Calculated properties

Task: estimate the r²SCAN result for the (101) surface plane of YAlSe3 in Pm.
Answer: surface energy 0.39 J/m^2

Task: estimate the r²SCAN result for the (110) surface plane of Cu2InBSe4 in I-4.
Answer: surface energy 0.35 J/m^2

Task: estimate the r²SCAN result for the (001) surface plane of CrFe2As6 in P2/m.
Answer: surface energy 1.15 J/m^2

Task: estimate the r²SCAN result for the (121) surface plane of ErMnAl in Imma.
Answer: surface energy 1.43 J/m^2

Q: What does PBEsol give for the (001) surface plane of SrRh2P2 in I4/mmm?
A: The surface energy is 0.79 J/m^2.

Task: estimate the r²SCAN result for the (100) surface plane of Y3InO6 in Pnnm.
Answer: surface energy 1.08 J/m^2

Q: What does r²SCAN+rVV10 give for the (211) surface plane of La3SnO in Pm-3m?
A: The surface energy is 1.14 J/m^2.

Q: What does r²SCAN give for the (110) surface of Cs2InAlF6 in Fm-3m?
A: The surface energy is 0.28 J/m^2.

Q: What does r²SCAN+rVV10 give for the (211) surface plane of β1-trinickel silicide (NSP calculation)?
A: The surface energy is 2.80 J/m^2.

Task: estimate the r²SCAN result for the (111) surface plane of Mn6RhPt in P4/mmm.
Answer: surface energy 1.87 J/m^2

Task: estimate the r²SCAN result for the (011) surface plane of CaNdMgTaO6 in Pc.
Answer: surface energy 1.57 J/m^2

Q: What does r²SCAN give for the (130) surface of Ti3GaC in Cmcm?
A: The surface energy is 2.07 J/m^2.

Task: estimate the r²SCAN+rVV10 result for the (130) surface plane of InAs2Se6 in C2/c.
Answer: surface energy 0.22 J/m^2

Q: What does r²SCAN give for the (013) surface of MgAlSi in Pnma?
A: The surface energy is 0.73 J/m^2.

Task: estimate the r²SCAN+rVV10 result for the (011) surface plane of Pb(BF4)Cl in Pmn21.
Answer: surface energy 0.38 J/m^2

Q: What does r²SCAN give for the (151) surface plane of Ca2Pd2Bi in Fdd2?
A: The surface energy is 0.71 J/m^2.

Q: What does r²SCAN+rVV10 give for the (102) surface plane of YCu2Sb2 in P4/nmm (remark: perhaps lowered by a distortion)?
A: The surface energy is 0.55 J/m^2.

Q: What does r²SCAN give for the (10-1) surface plane of K3SbO4 in P2/c?
A: The surface energy is 0.33 J/m^2.

Task: estimate the r²SCAN+rVV10 result for the (213) surface plane of CaHgSn2P4 in I-4.
Answer: surface energy 0.64 J/m^2

Task: estimate the r²SCAN result for the (001) surface of ScHfSb in P4/nmm.
Answer: surface energy 0.81 J/m^2

Task: estimate the r²SCAN result for the (20-21) surface plane of MgCu2 in P63/mmc.
Answer: surface energy 1.42 J/m^2

Q: What does r²SCAN give for the (10-10) surface plane of BaTaS3 in P63/mmc?
A: The surface energy is 0.29 J/m^2.

Task: estimate the r²SCAN result for the (13-41) surface plane of Ba4RuO6 in R-3c (remark: may be polar).
Answer: surface energy 0.83 J/m^2

Task: estimate the r²SCAN result for the (131) surface plane of SrAg4Ge2 in Cmmm.
Answer: surface energy 0.77 J/m^2